DFT results

uranyl metaborate (UB2O6) (space group C2/c) by r2SCAN+rVV10 => G 36.4 GPa, E 89.2 GPa
GdMg3 (space group Fm-3m) by DFT-r2SCAN => G 29 GPa, E 70 GPa
GdCuPb (space group P63/mmc) by DFT-r2SCAN => G 44 GPa, E 109 GPa
Hf3Fe4Si4 (space group Immm) by DFT-PBE => G 99 GPa, E 247 GPa
alpha-molybdenum diboride (space group P6/mmm) by DFT-r2SCAN => G 172 GPa, E 435 GPa; vs expt.: MoB2 (phase not stated): Young's modulus 569 GPa
ScHfOs2Ir6 (space group Amm2), no spin by DFT-r2SCAN => G 151 GPa, E 387 GPa
V4RhPtB4 (space group Pmmm) by DFT-r2SCAN => G 117 GPa, E 307 GPa
LuRh3Tl2 (space group P-3m1) by DFT-r2SCAN => G 44.6 GPa, E 122 GPa
ErRhSn (space group P-62m) by DFT-PBE => G 41.8 GPa, E 111 GPa
RbCaBi (space group P4/nmm) by r2SCAN+rVV10 => G 10 GPa, E 24 GPa
DyPtAuIn (space group P4/nmm) by DFT-PBE => G 12.7 GPa, E 37 GPa
SrTiSiO5 (space group C2/c) by DFT-r2SCAN => G 62 GPa, E 161 GPa
perovskite NaSbO3 (space group Pnma) by DFT-r2SCAN => G 106.8 GPa, E 259 GPa
HfOsAs (space group P-62m) by DFT-r2SCAN => G 77 GPa, E 207 GPa
LiCu3S2 (space group Ibam) by r2SCAN+rVV10 => G 7 GPa, E 20 GPa
CoNi3Al2 (space group P-3m1) by DFT-r2SCAN => G 66 GPa, E 176 GPa